NbW2C2N (No. 156) | DFT (LDA) | near-Fermi-level density of states (DOS, window half-width ≈ 0.4 eV): 0.194 states/eV per atom
ZrSi2 (Cmcm), neutral Si vacancy (next to 2 Si and 6 Zr), 30-atom cell | DFT-PBEsol | near-Fermi-level density of states (DOS, window half-width ≈ 0.4 eV): 0.260 states/eV per atom
Sn3Ge4Si2C (No. 8) | DFT-PBE | near-Fermi-level density of states (DOS, window half-width ≈ 0.4 eV): 0.084 states/eV per atom | mixing enthalpy with respect to Cm Sn3Ge4Si3 and Cm Sn3Ge4C3: 17.48 meV per atom
Hf5Al2C3 (No. 12), Cd on the Al site, on 1 of 6 sublattice sites | DFT-r2SCAN | near-Fermi-level density of states (DOS, window half-width ≈ 0.4 eV): 0.302 states/eV per atom
Mg2Ag5 (No. 71) | PW91 | near-Fermi-level density of states (DOS, window half-width ≈ 0.4 eV): 0.279 states/eV per atom
ordered NbAs0.625P0.375 (No. 1) | DFT (LDA) | near-Fermi-level density of states (DOS, window half-width ≈ 0.4 eV): 0.292 states/eV per atom
ordered Sn0.25Si0.25Ge0.5 (No. 186), +0.8% biaxial strain in the (0001) plane, indexed on the ordered cell | LDA (VWN) | near-Fermi-level density of states (DOS, window half-width ≈ 0.4 eV): 0.088 states/eV per atom
Sr5Ca3 (I4/mmm), Zr substituting for Ca (next to 2 Ca and 10 Sr), 1 in 12 | DFT-PBE | near-Fermi-level density of states (DOS, window half-width ≈ 0.4 eV): 1.384 states/eV per atom
TaWN2 (No. 25), O on the N site (next to 4 Ta and 2 W), x_O = 6.25% | DFT-r2SCAN | near-Fermi-level density of states (DOS, window half-width ≈ 0.4 eV): 0.368 states/eV per atom
Mn2Co2N (Cmmm), H substituting for N, 1 in 5 | DFT-PBEsol | near-Fermi-level density of states (DOS, window half-width ≈ 0.4 eV): 0.849 states/eV per atom | spin polarization P close to the Fermi level: 18.37 % | net spin magnetization integrated over the cell: 34.27 μB | largest local spin magnetic moment μ_spin: 2.156 μB
Ge4Si3C (No. 156), Sn on the Ge site (site 3 of 4), on 1 of 16 sublattice sites | AM05 | near-Fermi-level density of states (DOS, window half-width ≈ 0.4 eV): 0.128 states/eV per atom
Fe2Co (No. 155) | DFT-PBEsol | near-Fermi-level density of states (DOS, window half-width ≈ 0.4 eV): 1.547 states/eV per atom
TaW7N8 (Pm), neutral N vacancy (site 8 of 8), 32-atom cell | r2SCAN+D3(BJ)-ATM+SOC | near-Fermi-level density of states (DOS, window half-width ≈ 0.4 eV): 0.412 states/eV per atom
TiMoS2Se2 (No. 156), neutral vacant S site (next to 3 Ti), 24-site supercell | r2SCAN+D3(BJ) | near-Fermi-level density of states (DOS, window half-width ≈ 0.4 eV): 0.219 states/eV per atom
Ba3HfPb2O9 (No. 123) | DFT-r2SCAN | near-Fermi-level density of states (DOS, window half-width ≈ 0.4 eV): 0.030 states/eV per atom
Sn2GeSi (P3m1), neutral Ge vacancy (next to 4 Si), 32-atom cell | DFT-r2SCAN | near-Fermi-level density of states (DOS, window half-width ≈ 0.4 eV): 0.200 states/eV per atom